Calculated properties

Sr2Np2O7 (P21/m) by r2SCAN+U -> average net Bader charge per Sr atom 1.64 e, average net Bader charge per Np atom 2.68 e, average net Bader charge per O atom -1.24 e
MnNi4In (F-43m) by DFT (r2SCAN) -> average net Bader charge per Mn atom 0.77 e, average net Bader charge per Ni atom -0.32 e, average net Bader charge per In atom 0.51 e
LaScGa3 (Cmcm) by DFT (r2SCAN) -> average net Bader charge per La atom 1.43 e, average net Bader charge per Sc atom 1.52 e, average net Bader charge per Ga atom -0.98 e
Er2ReC2 (Pnma) by DFT (r2SCAN) -> average net Bader charge per Er atom 1.66 e, average net Bader charge per Re atom 0.07 e, average net Bader charge per C atom -1.70 e
alluaudite-type Na2MnFe2(PO4)3 by r2SCAN+U -> average net Bader charge per Na atom 0.90 e, average net Bader charge per Mn atom 1.60 e, average net Bader charge per Fe atom 1.81 e, average net Bader charge per P atom 3.88 e, average net Bader charge per O atom -1.55 e
LaZn7Al5 (Imm2) by DFT (r2SCAN) -> average net Bader charge per La atom 1.34 e, average net Bader charge per Zn atom -0.52 e, average net Bader charge per Al atom 0.46 e
C11H11BrN2O2 (P21) by r2SCAN+rVV10 -> average net Bader charge per C atom 0.10 e, average net Bader charge per H atom 0.11 e, average net Bader charge per O atom -0.52 e, average net Bader charge per N atom -0.51 e, average net Bader charge per Br atom -0.22 e
Y3Cu4Ag2 (C2/m) by DFT (r2SCAN) -> average net Bader charge per Y atom 1.68 e, average net Bader charge per Cu atom -0.77 e, average net Bader charge per Ag atom -0.98 e
CuInZrTe2S (Cmcm) by DFT (r2SCAN) -> average net Bader charge per Cu atom 0.29 e, average net Bader charge per In atom 0.67 e, average net Bader charge per Zr atom 1.86 e, average net Bader charge per Te atom -0.84 e, average net Bader charge per S atom -1.14 e
La3Ga5 (Cmcm) by DFT (r2SCAN) -> average net Bader charge per La atom 1.37 e, average net Bader charge per Ga atom -0.82 e
RbTl2GeS3 (C2/m) by r2SCAN+rVV10 -> average net Bader charge per Rb atom 0.81 e, average net Bader charge per Tl atom 0.58 e, average net Bader charge per Ge atom 1.06 e, average net Bader charge per S atom -1.01 e
ScNi6Al6 (Immm) by DFT (r2SCAN) -> average net Bader charge per Sc atom 1.52 e, average net Bader charge per Ni atom -1.63 e, average net Bader charge per Al atom 1.38 e
PdPtCuGe (F-43m) by DFT (r2SCAN) -> average net Bader charge per Pd atom -0.22 e, average net Bader charge per Pt atom -0.69 e, average net Bader charge per Cu atom 0.34 e, average net Bader charge per Ge atom 0.57 e
Hf3FeIr2 (Cmmm) by DFT (r2SCAN) -> average net Bader charge per Hf atom 1.60 e, average net Bader charge per Fe atom -0.96 e, average net Bader charge per Ir atom -1.92 e
Na3Y3HfS8 (R-3m) by DFT (r2SCAN) -> average net Bader charge per Na atom 0.87 e, average net Bader charge per Y atom 2.04 e, average net Bader charge per Hf atom 2.29 e, average net Bader charge per S atom -1.38 e
OsTe2 (Pa-3) by DFT (r2SCAN) -> average net Bader charge per Os atom -0.18 e, average net Bader charge per Te atom 0.09 e
LaPt2In5 (Immm) by DFT (r2SCAN) -> average net Bader charge per La atom 1.65 e, average net Bader charge per Pt atom -1.49 e, average net Bader charge per In atom 0.26 e
YAg6F12 (R-3) by DFT (r2SCAN) -> average net Bader charge per Ag atom 1.06 e, average net Bader charge per Y atom 2.39 e, average net Bader charge per F atom -0.73 e
MgPt2Al2 (Pmmn) by DFT (r2SCAN) -> average net Bader charge per Mg atom 1.61 e, average net Bader charge per Pt atom -2.71 e, average net Bader charge per Al atom 1.91 e
Tm6Ni2Sn (Immm) by DFT (r2SCAN) -> average net Bader charge per Tm atom 1.01 e, average net Bader charge per Ni atom -1.97 e, average net Bader charge per Sn atom -2.15 e
Hf4PdZn (Cmmm) by DFT (r2SCAN) -> average net Bader charge per Pd atom -1.62 e, average net Bader charge per Zn atom -0.95 e
NaTlMnCl4 (P21/m) by r2SCAN+U+rVV10 -> average net Bader charge per Na atom 0.89 e, average net Bader charge per Tl atom 0.78 e, average net Bader charge per Mn atom 1.38 e, average net Bader charge per Cl atom -0.76 e
Ti4TaC5 (I4/m) by DFT (r2SCAN) -> average net Bader charge per Ti atom 1.79 e, average net Bader charge per Ta atom 2.09 e, average net Bader charge per C atom -1.85 e
MgIn2As2 (P63/mmc) by DFT (r2SCAN) -> average net Bader charge per Mg atom 1.64 e, average net Bader charge per In atom 0.60 e, average net Bader charge per As atom -1.42 e
NaCr3Se3 (P63/m) by DFT (r2SCAN) -> average net Bader charge per Na atom 0.88 e, average net Bader charge per Cr atom 0.80 e, average net Bader charge per Se atom -1.09 e
C14H17N5O (P-1) by r2SCAN+rVV10 -> average net Bader charge per C atom 0.18 e, average net Bader charge per H atom 0.03 e, average net Bader charge per O atom -0.35 e, average net Bader charge per N atom -0.54 e
CaBe2Ge2-type GdIr2Si2 by DFT (r2SCAN) -> average net Bader charge per Gd atom 1.69 e, average net Bader charge per Ir atom -1.93 e, average net Bader charge per Si atom 1.08 e
TlAgMnBr5 (C2/c) by r2SCAN+U+rVV10 -> average net Bader charge per Tl atom 0.73 e, average net Bader charge per Ag atom 0.58 e, average net Bader charge per Mn atom 1.39 e, average net Bader charge per Br atom -0.54 e
MgRuSb (P4/nmm) by DFT (r2SCAN) -> average net Bader charge per Mg atom 1.58 e, average net Bader charge per Ru atom -1.01 e, average net Bader charge per Sb atom -0.57 e
C13H15CuN3O6S (P-1) by r2SCAN+rVV10 -> average net Bader charge per N atom -1.26 e, average net Bader charge per H atom 0.22 e, average net Bader charge per Cu atom 1.16 e, average net Bader charge per C atom 0.30 e, average net Bader charge per O atom -1.34 e, average net Bader charge per S atom 3.37 e
MgGa4Al3 (Pmma) by DFT (r2SCAN) -> average net Bader charge per Mg atom 1.56 e, average net Bader charge per Ga atom -0.72 e, average net Bader charge per Al atom 0.44 e
MgHfZn2 (P4/mmm) by DFT (r2SCAN) -> average net Bader charge per Mg atom 1.53 e, average net Bader charge per Hf atom 1.00 e, average net Bader charge per Zn atom -1.27 e